Computed values

PBEsol predicts that a neutral Ga-on-Cu antisite in tetragonal CuGa$_2$Sc$_2$ in P4/mbm (30-site supercell, all Δμ = 0 relative to the elemental phases) has a formation energy E$_f$ of -0.74 eV.
PBEsol+D3(BJ) predicts that a neutral vacancy on the Al sublattice in monoclinic Al$_2$As$_4$Ba$_2$Mg in C2/m (36-site supercell, all Δμ = 0 relative to the elemental phases) (remark: doubtful: it includes the strain energy of another functional's geometry) has a formation energy E$_f$ of 2.12 eV.
r2SCAN predicts that a neutral vacancy on the Cu sublattice (site 1 of 2) in hexagonal Cu$_6$GaIn in P$\bar{6}$m2 (24-site supercell, all Δμ = 0 relative to the elemental phases) has a formation energy E$_f$ of 0.67 eV.
HSE06 gives a neutral P-on-Pd antisite in BaPd4SnP2 in P4/mmm (32-atom cell, from the pure elements) (remark: doubtful: it includes the strain energy of another functional's geometry) a formation energy E$_f$ of 0.83 eV.